First-principles data

Formula	System	Theory	Remark	E(heaped or upright) − E(flat-lying) [eV]
supported In_6 cluster on bare InP(110)	no chemical reaction with the support	DFT-PBEsol	the same calculation in r2SCAN+rVV10 missed its lab check; the flat form isn't level	0.53
supported Zn_3 cluster on bare NiAl(110)	no chemical reaction with the support	r2SCAN+rVV10	this method missed its lab check	0.40
adsorbed Fe cluster of size n = 5 on Cu(111)	no chemical reaction with the support	r2SCAN+rVV10	this method missed its lab check	0.00
a 6-atom Re cluster on bare cubic TaN(100), distorted	unreacted with the surface	DFT-PBEsol	the same calculation in r2SCAN+rVV10 missed its lab check; rests on an intact structure that is metastable against reacting with the surface; a soft, vacancy-free slab, unlike the real crystal; the flat form isn't level	-0.50
supported Pd_3 cluster on bare ZrN(100)	no chemical reaction with the support	DFT-PBEsol	the same calculation in r2SCAN+rVV10 missed its lab check; the flat form isn't level	0.11
6-atom Bi cluster on clean beta-phase Mo2N(001)	no chemical reaction with the support	r2SCAN+rVV10	this method missed its lab check; a larger cell may hold a lower, longer shape; the slab's magnetism may be an artefact	2.02
a 4-atom Sb cluster on bare CoSi2(111), ending in a Si-Co-Si trilayer	unreacted with the surface	r2SCAN+rVV10	this method missed its lab check	1.43
5-atom cluster of zinc on an α-cristobalite SiO2(101) slab terminated with 4.9 single silanols nm⁻²	no chemical reaction with the support	rev-vdW-DF2	the same calculation in r2SCAN+rVV10 missed its lab check; a larger cell may hold a lower, longer shape; the flat form isn't level	-0.22